When TiMoPtAl3 intermetallic (Amm2) is calculated with OFR2, the heat of formation is -0.59 eV/atom.
We ran AM05 on RuCo2Ga3 intermetallic (P4/mmm) (remark: doubtful: it includes the strain energy of another functional's geometry) and found that its heat of formation is -0.32 eV/atom.
We ran PET-OMat-S+D3(BJ) (machine-learned potential) on GeBiSe3 (R-3) and found that its heat of formation is -0.32 eV/atom.
When CsAlSe2 (cesium aluminum selenide) (Ama2) is calculated with r2SCAN+D4 (remark: doubtful: it includes the strain energy of another functional's geometry), the heat of formation is -1.34 eV/atom.
When NbPd2Al3 intermetallic (P4/mmm) is calculated with HSE06 (remark: doubtful: it includes the strain energy of another functional's geometry), the heat of formation is -0.83 eV/atom.
We ran AM05 on Ni3AuSn2 intermetallic (P-3m1) and found that its heat of formation is -0.20 eV/atom.
We ran rMS-RPBEl on Ti2WB6 (R-3m) and found that its heat of formation is -0.79 eV/atom.
We ran PET-OMat-S (machine-learned potential) on orthorhombic CsPbBr3 (Pnma) and found that its heat of formation is -1.46 eV/atom.
When SrPdTe (strontium palladium telluride) (I4_1md) is calculated with PET-OMAD-S (machine-learned potential), the heat of formation is -1.12 eV/atom.
When Ti2TaW3 intermetallic (Cmmm) is calculated with vdW-DF-C09, the heat of formation is 0.00 eV/atom.
We ran HSE06 on Rb2YScSe2S2 (P2/m) and found that its heat of formation is -1.93 eV/atom.
When RuNiCu2Al4 intermetallic (Pmmm) is calculated with WC (remark: doubtful: it includes the strain energy of another functional's geometry), the heat of formation is -0.47 eV/atom.